{"formula": "neutral complex [Pb(C2O4)(H2O)2] in water", "case": "distorted seesaw, singlet, ligand bound by 2 carboxyl O; ligand, in any protonation state: oxalate", "xc": "ωB97M-V/SMD//B3LYP-D4 with no outer waters", "minimum Wiberg bond order between Pb and a carboxyl O of the ligand": 0.31, "greatest Wiberg BO of any Pb–O(carboxy) bond": 0.35, "lowest Pb–H2O bond order (Wiberg)": 0.19, "highest WBI among the Pb–H2O bonds": 0.26}